Simulation summary

| compound | case | theory | remark | result |
|---|---|---|---|---|
| one Na atom on free-standing graphene with a divacancy whose 4 rim atoms are replaced by O | where it lands | r2SCAN+rVV10 | - | Bader charge of Na 0.92 e; shortest Na-O distance 2.26 Å |
| interstitial Na in amorphous Ga₂O₃ | q = +1, mean over supercells | DFT-r2SCAN | a learned potential made the glass | Bader charge of Na (at the transition state of migration) 0.86 e; net spin moment (at the transition state of migration) 0 μB; distance from Na to its nearest atom (at the transition state of migration) 2.06 Å; strain energy of the glass (at the transition state of migration) 1.85 eV |
| Na adatom on free-standing 1H-MoSe₂ monolayer with a MoSe_3 vacancy cut from the upper face, one Mo removed with three of its Se neighbours | adsorbed from above | r2SCAN+rVV10 | - | Bader charge of Na 0.88 e; Hirshfeld moment of Na 0.01 μB; net spin moment 1 μB; shortest Na-Se distance 3.05 Å; shortest Na-Mo distance 3.25 Å |
| interstitial Na in amorphous W₂C | relaxation started from the biggest holes in the network, averaged over sites | DFT-r2SCAN | a learned potential made the glass | Bader charge of Na (at the easiest hop's saddle) 0.75 e; Bader volume of Na (at the easiest hop's saddle) 6.3 Å³; magnetic moment of Na (at the easiest hop's saddle) 0.0 μB; distance from Na to its nearest atom (at the easiest hop's saddle) 2.15 Å |